Computed values

With r2SCAN+rVV10, we obtain for R-3m Ti5Al2C3(0001) on Pnma MoO3(100) a shortest distance across of 1.95 Å and an interface dipole of -1.68 eV. With r2SCAN+rVV10, we obtain for a Ta₂C(0001)/InSe(0001) [P6₃/mmc] stack a shortest distance across of 2.53 Å and an interface dipole of -0.06 eV. With r2SCAN+rVV10, we obtain for a MoB₂(10-14)/AgBr(100) stack a shortest distance across of 2.24 Å and an interface dipole of -0.28 eV. With r2SCAN+rVV10, we obtain for a PrMg₂(110)/In₂O₃(110) stack a shortest distance across of 1.95 Å and an interface dipole of -0.61 eV.